- CuAlOSe in P21/c: r2SCAN shear modulus μ 24 GPa, Young's modulus E 62 GPa